First-principles data

According to DFT (PBEsol), RbK4BH4 in P-4m2 has a density ρ of 1.17 g/cm³ and an electronic density of states at the Fermi level N(EF) of 0.35 per eV per atom. According to r2SCAN meta-GGA, Hf2TcIn in P4/mmm has a density ρ of 12.21 g/cm³, a decomposition energy ΔEd (compound minus competing phases) of -12 meV/atom, an atomisation energy per atom of 5.80 eV per atom and an electronic density of states at the Fermi level N(EF) of 0.22 per eV per atom.